First-principles data

[WC] ordered In0.2Al0.8N (space group #82), Ge dopant on a N site (Ge_N) (next to 3 Al and 1 In), 1 out of 20: total spin magnetic moment of the cell = 1 Bohr magnetons, highest spin magnetic moment among all atomic sites = 0.410 Bohr magnetons
[GGA-PBEsol] YAuIn (space group #157), neutral Y-on-In antisite defect (Y_In), 27-atom host supercell: mean density of states in a window of roughly ±0.4 eV centred on E_F = 0.467 states/eV per atom
[GGA-PBEsol] RhGe (space group Pnma), (001) surface, 12.9 Å film: electron work function = 4.62 eV
[r²SCAN+rVV10] V3Ir (space group Fm-3m): formation enthalpy = -0.47 eV per atom
[HISS] Ga2SiSe(110) (space group #122), 8.0 Å thick film: theoretical electronic band gap = 1.72 eV
[HLE17] CsHSe (space group R3m), (11-20) surface, 14.0 Å film: ionization energy = 5.46 eV
[HSE12s] YIr2GaSi(100) (space group #129), 8.1 Å thick film: electron work function = 4.15 eV
[r²SCAN+rVV10] NbF4 (space group #139), nanosheet, 1 ML: cleaving energy = 0.46 J/m²
[GGA-PBEsol] US2O9 (space group P-1), neutral O vacancy (site 4 of 9), 24-atom cell, from the pure elements: defect formation energy = 2.35 eV
[GGA-PBEsol] KRbSn2S2O (space group #12): hole effective mass (harmonic mean over directions) = 0.243 m_e
[HSE] SrZnOTe (space group P63mc), (11-20) surface, 4.2 Å film: EA = 1.97 eV
[GGA-PBEsol] La3Pt2Si4 (space group #12): formation enthalpy = -1.06 eV per atom
[HSE] SrCo2Ga2 (space group P4/nmm): mean density of states in a window of roughly ±0.2 eV centred on E_F = 0.464 states/eV per atom
[HSE] W2CoPt(100) (space group #139), 9.4 Å thick film: mean density of states in a window of roughly ±0.2 eV centred on E_F = 0.669 states/eV per atom
[BEEF-vdW] CaYPt2 (space group P4/mmm), neutral Ca-on-Y antisite, 32-atom cell, from the pure elements (remark: doubtful: it includes the strain energy of another functional's geometry): defect formation energy = 0.63 eV
[r²SCAN+SOC] Zr5N5O2 (space group C2/m), neutral N vacancy (5-fold site), 36-atom cell, from the pure elements: defect formation energy = 3.65 eV
[rev-vdW-DF2] Sr2Cu(101) (space group #140), 10.3 Å thick film (remark: doubtful: it includes the strain energy of another functional's geometry): surface energy σ = 0.47 J/m²
[PBEsol+D3] AsSCl (space group #156): single-crystal elastic constant C33 = 43.52 GPa, single-crystal elastic constant C44 = 17.51 GPa, Poisson's ratio (Voigt–Reuss–Hill average) = 0.258
[r²SCAN] AgSbS2(001) (space group #13), 10.8 Å thick film: ionization energy = 5.58 eV
[r²SCAN] NbPt12Al3 (space group P4/mmm), neutral Al vacancy (site 2 of 2), 32-atom cell: mean density of states in a window of roughly ±0.4 eV centred on E_F = 0.552 states/eV per atom
[HSE] TaRuFeAl (space group #216) (remark: doubtful: it includes the strain energy of another functional's geometry): formation enthalpy = -0.52 eV per atom
[r²SCAN+rVV10] In2CrMnO6 (space group #1), neutral vacancy on the O sublattice (V_O) (site 2 of 6), 30-atom host supercell: total spin magnetic moment of the cell = 21 Bohr magnetons, highest spin magnetic moment among all atomic sites = 3.852 Bohr magnetons
[HSE] BaSr2CrF8(110) (space group #2), 10.6 Å thick film: net spin moment = 0.33 Bohr magnetons per atom
[HSE] Ba2CaSnSe4 (space group P2/m), As substituting for Se (next to 3 Ba, 1 Ca and 2 Sn), 1 in 16: theoretical largest eigenvalue gap in the neighborhood of the Fermi level = 1.503 eV, theoretical E_LUMO − E_HOMO = 0.220 eV, total spin magnetic moment of the cell = 1 Bohr magnetons, highest spin magnetic moment among all atomic sites = 0.200 Bohr magnetons